Computed values

C₁₇H₉ClN₂O₂ (P1̄)
functional: r²SCAN+rVV10 shifted to the HSE06 gap
n(589 nm) at 54° from the a axis: 1.74
RI at 589 nm (vibration direction 24° from b): 2.03
n(589 nm) at 29° from c: 2.14

Cu₃CrTe₃S (R3m)
functional: r²SCAN
average Bader volume of Cu: 15.4 Å3
average Bader volume of Cr: 11.8 Å3
average Bader volume of Te: 36.1 Å3
average Bader volume of S: 26.6 Å3